Relaxed structures from a DFT study of CH3CHCH adsorbed on Al-terminated Ni2Al3(10-11)

They can include metastable forms and reference structures, such as a clean host or a free molecule. Learned potentials proposed many of the starting structures, and made any amorphous part.

A slab (Al60C3H5Ni30), relaxed in rev-vdW-DF2 with the first 50 atoms held:
98
Lattice="11.7163 0 0 -5.5533 10.3166 0 0 0 25" pbc="T T F"
Al 5.361 1.13 6
Al 1.908 3.193 6
Al -1.546 5.256 6
Al 6.716 7.32 6
Al 3.262 9.383 6
Al 2.685 0.572 6.107
Al 8.154 1.882 6.054
Al -0.769 2.635 6.107
Al 4.7 3.946 6.054
Al 7.493 4.698 6.107
Al 1.246 6.009 6.054
Al 4.039 6.762 6.107
Al -2.208 8.072 6.054
Al 0.585 8.825 6.107
Al 6.055 10.136 6.054
Ni 9.837 0.777 7.418
Ni 6.383 2.841 7.418
Ni 2.929 4.904 7.418
Ni -0.524 6.967 7.418
Ni -3.978 9.031 7.418
Ni 7.162 0.221 7.528
Ni 3.708 2.284 7.528
Ni 0.254 4.348 7.528
Ni -3.2 6.411 7.528
Ni 5.063 8.474 7.528
Al 2.598 0.427 8.839
Al -0.856 2.49 8.839
Al 7.407 4.553 8.839
Al 3.953 6.617 8.839
Al 0.499 8.68 8.839
Al 5.391 1.179 8.892
Al 8.184 1.932 8.946
Al 1.937 3.243 8.892
Al 4.73 3.995 8.946
Al -1.517 5.306 8.892
Al 1.276 6.059 8.946
Al 6.746 7.369 8.892
Al -2.178 8.122 8.946
Al 3.292 9.433 8.892
Al 6.085 10.185 8.946
Ni 7.074 0.074 10.257
Ni 3.62 2.138 10.257
Ni 0.166 4.201 10.257
Ni -3.287 6.264 10.257
Ni 4.975 8.328 10.257
Ni 0.945 1.582 10.366
Ni 9.207 3.645 10.366
Ni 5.753 5.708 10.366
Ni 2.299 7.771 10.366
Ni -1.155 9.835 10.366
Al 1.207 5.911 11.647
Al -2.254 7.997 11.64
Al 6.012 10.039 11.634
Al 2.626 0.469 11.743
Al 5.422 1.25 11.71
Al 8.095 1.79 11.652
Al -0.846 2.509 11.697
Al 4.629 3.856 11.705
Al 7.41 4.566 11.695
Al 3.963 6.623 11.709
Al 0.517 8.725 11.733
Al 3.32 9.47 11.748
Al 1.954 3.268 11.825
Al -1.49 5.351 11.752
Al 6.778 7.406 11.779
Ni 9.119 3.478 13.148
Ni 9.86 0.852 13.24
Ni 0.818 1.383 13.151
Ni 5.665 5.546 13.209
Ni 2.193 7.602 13.155
Ni -1.273 9.654 13.229
Ni 6.431 2.938 13.264
Ni 3.008 4.963 13.293
Ni -0.464 7.029 13.25
Ni -3.919 9.125 13.298
Al 5.523 1.03 14.353
Al 7.591 4.798 14.444
Al 1.162 5.802 14.445
Al -2.375 7.74 14.407
Al 3.159 9.418 14.435
Al 5.87 9.883 14.411
Al 2.722 0.633 14.538
Al 8.063 1.744 14.473
Al -0.761 2.627 14.457
Al -1.465 5.185 14.45
Al 4.055 6.85 14.459
Al 6.69 7.323 14.487
Al 0.577 8.784 14.528
Al 1.806 3.206 14.561
Al 4.681 3.84 14.648
C 2.869 2.126 15.879
C 4.092 2.924 16.363
H 2.218 1.794 16.721
H 4.914 2.273 16.735
H 2.963 4.624 17.149
C 3.723 3.895 17.488
H 4.596 4.461 17.852
H 3.285 3.357 18.349

A slab (Al60C3H5Ni30), relaxed in rev-vdW-DF2 with the first 50 atoms held:
98
Lattice="11.7163 0 0 -5.5533 10.3166 0 0 0 25" pbc="T T F"
Al 5.361 1.13 6
Al 1.908 3.193 6
Al -1.546 5.256 6
Al 6.716 7.32 6
Al 3.262 9.383 6
Al 2.685 0.572 6.107
Al 8.154 1.882 6.054
Al -0.769 2.635 6.107
Al 4.7 3.946 6.054
Al 7.493 4.698 6.107
Al 1.246 6.009 6.054
Al 4.039 6.762 6.107
Al -2.208 8.072 6.054
Al 0.585 8.825 6.107
Al 6.055 10.136 6.054
Ni 9.837 0.777 7.418
Ni 6.383 2.841 7.418
Ni 2.929 4.904 7.418
Ni -0.524 6.967 7.418
Ni -3.978 9.031 7.418
Ni 7.162 0.221 7.528
Ni 3.708 2.284 7.528
Ni 0.254 4.348 7.528
Ni -3.2 6.411 7.528
Ni 5.063 8.474 7.528
Al 2.598 0.427 8.839
Al -0.856 2.49 8.839
Al 7.407 4.553 8.839
Al 3.953 6.617 8.839
Al 0.499 8.68 8.839
Al 5.391 1.179 8.892
Al 8.184 1.932 8.946
Al 1.937 3.243 8.892
Al 4.73 3.995 8.946
Al -1.517 5.306 8.892
Al 1.276 6.059 8.946
Al 6.746 7.369 8.892
Al -2.178 8.122 8.946
Al 3.292 9.433 8.892
Al 6.085 10.185 8.946
Ni 7.074 0.074 10.257
Ni 3.62 2.138 10.257
Ni 0.166 4.201 10.257
Ni -3.287 6.264 10.257
Ni 4.975 8.328 10.257
Ni 0.945 1.582 10.366
Ni 9.207 3.645 10.366
Ni 5.753 5.708 10.366
Ni 2.299 7.771 10.366
Ni -1.155 9.835 10.366
Al 8.094 1.796 11.639
Al 4.634 3.87 11.648
Al -2.242 7.979 11.646
Al 6.007 10.041 11.636
Al 2.612 0.438 11.703
Al -0.846 2.506 11.688
Al 7.408 4.569 11.703
Al 1.182 5.905 11.71
Al 3.968 6.623 11.704
Al 0.498 8.697 11.706
Al 5.41 1.222 11.767
Al 1.96 3.281 11.783
Al -1.496 5.343 11.789
Al 6.774 7.406 11.768
Al 3.318 9.476 11.762
Ni 2.228 7.65 13.145
Ni 0.824 1.397 13.164
Ni 9.104 3.45 13.168
Ni 5.667 5.514 13.204
Ni -1.286 9.668 13.205
Ni 9.876 0.843 13.269
Ni 6.399 2.944 13.277
Ni 2.938 5.016 13.288
Ni -0.431 7.029 13.292
Ni -3.899 9.097 13.273
Al 7.964 1.618 14.407
Al -0.773 2.621 14.408
Al 4.47 3.698 14.431
Al 4.122 6.844 14.446
Al -2.323 7.754 14.422
Al 0.616 8.934 14.448
Al 5.908 9.839 14.404
Al 2.685 0.698 14.463
Al 5.313 1.14 14.469
Al 1.757 3.261 14.486
Al 7.603 4.761 14.46
Al -1.421 5.162 14.499
Al 6.747 7.283 14.471
Al 3.252 9.372 14.487
Al 1.31 6.119 14.701
C 0.046 4.038 15.646
H -0.387 3.345 16.43
C 0.805 5.18 16.399
H 1.72 4.785 16.881
H -0.919 6.382 17.011
C -0.04 5.879 17.457
H 0.546 6.644 17.99
H -0.428 5.164 18.206

A slab (Al60C3H5Ni30), relaxed in rev-vdW-DF2 with the first 50 atoms held:
98
Lattice="11.7163 0 0 -5.5533 10.3166 0 0 0 25" pbc="T T F"
Al 5.361 1.13 6
Al 1.908 3.193 6
Al -1.546 5.256 6
Al 6.716 7.32 6
Al 3.262 9.383 6
Al 2.685 0.572 6.107
Al 8.154 1.882 6.054
Al -0.769 2.635 6.107
Al 4.7 3.946 6.054
Al 7.493 4.698 6.107
Al 1.246 6.009 6.054
Al 4.039 6.762 6.107
Al -2.208 8.072 6.054
Al 0.585 8.825 6.107
Al 6.055 10.136 6.054
Ni 9.837 0.777 7.418
Ni 6.383 2.841 7.418
Ni 2.929 4.904 7.418
Ni -0.524 6.967 7.418
Ni -3.978 9.031 7.418
Ni 7.162 0.221 7.528
Ni 3.708 2.284 7.528
Ni 0.254 4.348 7.528
Ni -3.2 6.411 7.528
Ni 5.063 8.474 7.528
Al 2.598 0.427 8.839
Al -0.856 2.49 8.839
Al 7.407 4.553 8.839
Al 3.953 6.617 8.839
Al 0.499 8.68 8.839
Al 5.391 1.179 8.892
Al 8.184 1.932 8.946
Al 1.937 3.243 8.892
Al 4.73 3.995 8.946
Al -1.517 5.306 8.892
Al 1.276 6.059 8.946
Al 6.746 7.369 8.892
Al -2.178 8.122 8.946
Al 3.292 9.433 8.892
Al 6.085 10.185 8.946
Ni 7.074 0.074 10.257
Ni 3.62 2.138 10.257
Ni 0.166 4.201 10.257
Ni -3.287 6.264 10.257
Ni 4.975 8.328 10.257
Ni 0.945 1.582 10.366
Ni 9.207 3.645 10.366
Ni 5.753 5.708 10.366
Ni 2.299 7.771 10.366
Ni -1.155 9.835 10.366
Al 8.091 1.816 11.643
Al 4.652 3.861 11.627
Al 1.195 5.924 11.632
Al 2.604 0.426 11.704
Al -0.846 2.525 11.721
Al 3.986 6.657 11.727
Al 6.794 7.429 11.708
Al -2.242 7.969 11.678
Al 0.512 8.714 11.701
Al 3.314 9.487 11.745
Al 6 10.045 11.656
Al 5.401 1.212 11.776
Al 1.962 3.28 11.753
Al 7.437 4.61 11.77
Al -1.495 5.337 11.815
Ni 2.218 7.609 13.138
Ni 9.888 0.849 13.247
Ni 0.835 1.419 13.16
Ni 9.075 3.48 13.241
Ni 2.953 4.977 13.232
Ni 5.628 5.505 13.198
Ni -0.447 7.072 13.202
Ni -1.277 9.632 13.242
Ni 6.408 2.896 13.268
Ni -3.92 9.095 13.29
Al 2.72 0.693 14.449
Al 7.996 1.578 14.413
Al 4.469 3.62 14.391
Al 1.125 5.852 14.427
Al 6.524 7.393 14.351
Al 3.345 9.304 14.432
Al 5.36 1.078 14.486
Al -0.788 2.628 14.505
Al 1.792 3.235 14.45
Al 3.995 6.713 14.528
Al -2.344 7.811 14.542
Al 0.652 8.854 14.461
Al 5.963 9.982 14.473
Al 7.396 4.637 14.605
Al -1.439 5.206 14.556
C -2.495 6.301 15.861
C 7.95 5.576 16.317
H 7.156 6.276 16.666
H -1.831 6.601 16.705
H 8.957 3.824 17.155
C 8.223 4.592 17.461
H 7.309 4.073 17.793
H 8.653 5.114 18.336

A slab (Al60C3H5Ni30), relaxed in rev-vdW-DF2 with the first 50 atoms held:
98
Lattice="11.7163 0 0 -5.5533 10.3166 0 0 0 25" pbc="T T F"
Al 5.361 1.13 6
Al 1.908 3.193 6
Al -1.546 5.256 6
Al 6.716 7.32 6
Al 3.262 9.383 6
Al 2.685 0.572 6.107
Al 8.154 1.882 6.054
Al -0.769 2.635 6.107
Al 4.7 3.946 6.054
Al 7.493 4.698 6.107
Al 1.246 6.009 6.054
Al 4.039 6.762 6.107
Al -2.208 8.072 6.054
Al 0.585 8.825 6.107
Al 6.055 10.136 6.054
Ni 9.837 0.777 7.418
Ni 6.383 2.841 7.418
Ni 2.929 4.904 7.418
Ni -0.524 6.967 7.418
Ni -3.978 9.031 7.418
Ni 7.162 0.221 7.528
Ni 3.708 2.284 7.528
Ni 0.254 4.348 7.528
Ni -3.2 6.411 7.528
Ni 5.063 8.474 7.528
Al 2.598 0.427 8.839
Al -0.856 2.49 8.839
Al 7.407 4.553 8.839
Al 3.953 6.617 8.839
Al 0.499 8.68 8.839
Al 5.391 1.179 8.892
Al 8.184 1.932 8.946
Al 1.937 3.243 8.892
Al 4.73 3.995 8.946
Al -1.517 5.306 8.892
Al 1.276 6.059 8.946
Al 6.746 7.369 8.892
Al -2.178 8.122 8.946
Al 3.292 9.433 8.892
Al 6.085 10.185 8.946
Ni 7.074 0.074 10.257
Ni 3.62 2.138 10.257
Ni 0.166 4.201 10.257
Ni -3.287 6.264 10.257
Ni 4.975 8.328 10.257
Ni 0.945 1.582 10.366
Ni 9.207 3.645 10.366
Ni 5.753 5.708 10.366
Ni 2.299 7.771 10.366
Ni -1.155 9.835 10.366
Al 8.101 1.791 11.647
Al 4.666 3.852 11.647
Al 1.197 5.939 11.649
Al -2.265 7.974 11.62
Al 6.005 10.049 11.627
Al 2.599 0.44 11.685
Al -0.83 2.52 11.697
Al 7.408 4.565 11.726
Al 3.96 6.641 11.72
Al 5.405 1.202 11.818
Al 1.971 3.292 11.757
Al -1.492 5.341 11.761
Al 6.761 7.402 11.762
Al 0.529 8.735 11.763
Al 3.319 9.478 11.774
Ni -1.306 9.624 13.13
Ni 9.924 0.875 13.202
Ni 0.864 1.406 13.162
Ni 9.118 3.479 13.171
Ni 5.63 5.525 13.208
Ni -3.962 9.105 13.239
Ni 6.46 2.863 13.332
Ni 2.994 4.985 13.271
Ni -0.499 7.013 13.251
Ni 2.168 7.638 13.263
Al 2.726 0.598 14.435
Al 4.561 3.657 14.432
Al 1.09 5.723 14.42
Al -2.402 7.796 14.39
Al 5.901 9.911 14.416
Al 8.138 1.692 14.465
Al -0.711 2.678 14.462
Al 1.919 3.158 14.455
Al 7.521 4.753 14.482
Al -1.563 5.223 14.477
Al 4.049 6.836 14.49
Al 6.674 7.313 14.464
Al 3.267 9.436 14.497
Al 5.337 1.052 14.556
Al 0.451 8.713 14.593
C 0.744 10.179 15.895
C 7.776 0.141 16.083
H 7.948 1.255 16.348
H 0.161 10.146 16.837
H 2.758 8.693 17.252
C 2.869 9.788 17.313
H 3.943 10.018 17.406
H 2.363 10.122 18.237

A slab (Al60C3H5Ni30), relaxed in rev-vdW-DF2 with the first 50 atoms held:
98
Lattice="11.7163 0 0 -5.5533 10.3166 0 0 0 25" pbc="T T F"
Al 5.361 1.13 6
Al 1.908 3.193 6
Al -1.546 5.256 6
Al 6.716 7.32 6
Al 3.262 9.383 6
Al 2.685 0.572 6.107
Al 8.154 1.882 6.054
Al -0.769 2.635 6.107
Al 4.7 3.946 6.054
Al 7.493 4.698 6.107
Al 1.246 6.009 6.054
Al 4.039 6.762 6.107
Al -2.208 8.072 6.054
Al 0.585 8.825 6.107
Al 6.055 10.136 6.054
Ni 9.837 0.777 7.418
Ni 6.383 2.841 7.418
Ni 2.929 4.904 7.418
Ni -0.524 6.967 7.418
Ni -3.978 9.031 7.418
Ni 7.162 0.221 7.528
Ni 3.708 2.284 7.528
Ni 0.254 4.348 7.528
Ni -3.2 6.411 7.528
Ni 5.063 8.474 7.528
Al 2.598 0.427 8.839
Al -0.856 2.49 8.839
Al 7.407 4.553 8.839
Al 3.953 6.617 8.839
Al 0.499 8.68 8.839
Al 5.391 1.179 8.892
Al 8.184 1.932 8.946
Al 1.937 3.243 8.892
Al 4.73 3.995 8.946
Al -1.517 5.306 8.892
Al 1.276 6.059 8.946
Al 6.746 7.369 8.892
Al -2.178 8.122 8.946
Al 3.292 9.433 8.892
Al 6.085 10.185 8.946
Ni 7.074 0.074 10.257
Ni 3.62 2.138 10.257
Ni 0.166 4.201 10.257
Ni -3.287 6.264 10.257
Ni 4.975 8.328 10.257
Ni 0.945 1.582 10.366
Ni 9.207 3.645 10.366
Ni 5.753 5.708 10.366
Ni 2.299 7.771 10.366
Ni -1.155 9.835 10.366
Al 8.108 1.807 11.64
Al 4.658 3.849 11.634
Al 6.016 10.037 11.646
Al 2.609 0.433 11.709
Al -0.837 2.535 11.733
Al 1.966 3.28 11.748
Al 7.434 4.596 11.743
Al -1.485 5.376 11.71
Al 1.188 5.916 11.652
Al 3.963 6.636 11.697
Al -2.279 7.982 11.705
Al 0.502 8.693 11.695
Al 5.424 1.216 11.779
Al 6.762 7.394 11.825
Al 3.319 9.478 11.752
Ni 2.211 7.605 13.148
Ni 0.839 1.412 13.156
Ni 9.089 3.464 13.229
Ni 2.952 4.978 13.24
Ni 5.626 5.51 13.151
Ni -1.243 9.673 13.209
Ni 9.898 0.839 13.25
Ni 6.443 2.935 13.298
Ni -0.476 7.065 13.264
Ni -3.9 9.089 13.293
Al 7.987 1.55 14.407
Al 1.804 3.228 14.436
Al 4.516 3.693 14.412
Al -1.385 5.156 14.353
Al 0.683 8.925 14.444
Al 5.97 9.929 14.445
Al 2.7 0.659 14.459
Al 5.335 1.133 14.487
Al -0.778 2.594 14.528
Al 7.53 4.76 14.538
Al 1.155 5.87 14.472
Al 4.047 6.753 14.457
Al 3.343 9.312 14.45
Al 6.614 7.332 14.56
Al -2.226 7.966 14.648
C 7.677 6.252 15.879
C -2.817 7.05 16.364
H 7.024 5.921 16.72
H -1.995 6.399 16.736
H -3.947 8.749 17.148
C -3.187 8.022 17.488
H -2.315 8.588 17.852
H -3.626 7.483 18.349
